Simulation summary

We ran PBE+D3(BJ) on Zr3HfS2Se6 (Pm, #6) (-3% uniaxial deformation along [010]) and found that its maximum distance from Hf to its first-shell neighbors is 2.674 Å and its mean ε_trans is 0.478 %.

When the hafnium titanium niobium nitride Hf3TiNb2N6 (C2/m, #12) (+3% uniaxial deformation along [001]) is calculated with r²SCAN, the maximum distance from Hf to its first-shell neighbors is 2.254 Å and the mean ε_trans is -0.783 %.

We ran PBE+D3(BJ) on Hf2P3I3 (Pm, #6) ((001) in-plane biaxial strain of -0.8%) and found that its maximum distance from Hf to its first-shell neighbors is 2.554 Å and its ε_zz (z normal to the (001) plane) is 0.623 %.

We ran PBE on the hafnium zirconium molybdenum nitride Hf2Zr3MoN6 (Cm, #8) ((100) in-plane biaxial strain of -2.25%) and found that its maximum distance from Hf to its first-shell neighbors is 2.343 Å and its ε_zz (z normal to the (100) plane) is 1.926 %.

We ran PBE on the hafnium zirconium vanadium nitride HfZr2VN4 (Pmm2, #25) and found that its maximum distance from Hf to its first-shell neighbors is 2.258 Å.

When the hafnium vanadium oxide HfVO4 (Cmmm, #65) is calculated with PBE, the maximum distance from Hf to its first-shell neighbors is 2.097 Å.

When the iridium hafnium niobium oxide IrHf2NbO8 (Cmm2, #35) (+1.2% uniaxial deformation along [100]) is calculated with LDA, the maximum distance from Hf to its first-shell neighbors is 2.153 Å and the mean ε_trans is -0.183 %.

We ran r²SCAN on the magnesium hafnium oxide MgHf2O5 (Cmcm, #63) and found that its maximum distance from Hf to its first-shell neighbors is 2.232 Å.

When the tin hafnium sulfide SnHfS3 (Pnma, #62) is calculated with PBEsol, the maximum distance from Hf to its first-shell neighbors is 2.562 Å.

When HfSiO4 (Fmmm) (+2.4% biaxial strain in the (100) plane) is calculated with PBEsol, the maximum distance from Hf to its first-shell neighbors is 1.956 Å and the ε_zz (z normal to the (100) plane) is -2.549 %.

We ran PBEsol on the hafnium vanadium silicide HfV3Si8 (Amm2, #38) (-0.75% uniaxial deformation along [001]) and found that its maximum distance from Hf to its first-shell neighbors is 2.828 Å and its mean ε_trans is 0.211 %.

When Hf3Si3N8 (Imm2) (at 8 GPa) is calculated with r²SCAN, the maximum distance from Hf to its first-shell neighbors is 2.204 Å and the relative volume variation is -3.347 %.